Al2SeSH2 [P1]; optB88-vdW (remark: doubtful); electron effective mass 0.74 m₀
BaSrCaTeO6 [Cm]; HSE06; enthalpy of formation -2.47 eV atom⁻¹
SrSbAsO6 [P312]; PBEsol; n_∞ (orientational average) 1.885; extraordinary minus ordinary refractive index -0.196
RbPbTlBr6 (rubidium lead thallium bromide) [P312], +1.5% biaxial strain in the (11-20) plane, other dimensions held; evGW0@r2SCAN; theoretical band gap 3.68 eV
scandium oxysulfide (Sc2O2S) [P-3m1], -4.5% uniaxial strain along [0001]; WC; theoretical band gap 2.27 eV
intermetallic TiPdZnAl [F-43m]; HSE03+SOC; volume 14.9 Å^3/atom
intermetallic NbRuCo2 [P4/mmm]; PBEsol; incompressibility 272 GPa
PbCd2S2Se [Cmc2_1]; LDA; minimum optical phonon frequency ω_min at the Γ point (imaginary modes negative) 34.60 1/cm
Be3MgSeTe3 [R3m]; PBEsol; minimum optical phonon frequency ω_min at the Γ point (imaginary modes negative) 34.81 1/cm
NaBiSn2O6 (sodium bismuth tin oxide) [Imm2]; PBEsol; volume 12.8 Å^3/atom
KTaAs2 (potassium tantalum arsenide) [I-42d], +0.8% biaxial strain in the (001) plane; PET-OMat-S (machine-learned potential); strain-induced change in total energy 0.360 meV atom⁻¹; average in-plane normal stress (+ tensile, − compressive) 0.213 GPa
CdInGaTe2S2 [P1], on the lattice of ZnInGaTe2S2; PBEsol (remark: without LO-TO splitting); highest optical phonon frequency at Γ 335 1/cm
CuSnF6 (copper tin fluoride) [P-1]; HSE06; net magnetization 0.12 Bohr magnetons per atom
rhodium aluminide (RhAl) [P4/mmm], on the lattice of AgAl; LDA; density of states within about 0.2 eV of the Fermi energy 0.564 states/eV per atom; mean Fermi speed 5.797 10⁵ m/s; direction-averaged ω_p 6.534 eV; ω_p (basal plane) 5.683 eV; Drude plasma frequency for light polarized along c 7.969 eV; mean ρ_0 × λ over crystal directions 8.600 10⁻¹⁶ Ω m²
WRuIr2 [I-4m2]; LDA (remark: doubtful: it includes the strain energy of another functional's geometry); enthalpy of formation -0.18 eV atom⁻¹
intermetallic LaTaNbRu3 [I4/mmm]; PET-OMat-S (machine-learned potential); elastic Debye temperature θ_D 283.6 K
Mg2SnGeP4 [I-4]; r2SCAN (remark: doubtful); electron effective mass 0.45 m₀
ScSbS [P4/nmm]; HSE06; incompressibility 65 GPa
CaIn2Se4 (calcium indium selenide) [I422]; r2SCAN+D3(BJ)-ATM; volume 27.4 Å^3/atom
Ta2WGe6 (tantalum tungsten germanide) [C222]; PBEsol; volume 15.5 Å^3/atom
In4SnO8 (indium tin oxide) [C2/m]; LDA (remark: doubtful: it relaxed to a cell whose proportions differ from the given one's by over 8%); volume 13.4 Å^3/atom
Cu2GeS2Se [Imm2], +1% biaxial strain in the (001) plane, other dimensions held; HSE06 (remark: doubtful); theoretical band gap 0.69 eV
WMo3S6Te2 [P3m1]; r2SCAN+rVV10; volume 19.8 Å^3/atom
BaMgAsBr [P4/nmm], +2% biaxial strain in the (110) plane, other dimensions held; PET-OMAD-S (machine-learned potential) (remark: without LO-TO splitting); highest optical phonon frequency at Γ 259 1/cm